## Ni2PdZn3 (space group P4/mmm, no. 123), cell parameters taken from Rh2PdZn3
rVV10 results
theoretical VBM–CBM gap: 0.00 eV

## Ba2AgSb (space group R3m, no. 160)
SOGGA11-X results
theoretical VBM–CBM gap: 2.10 eV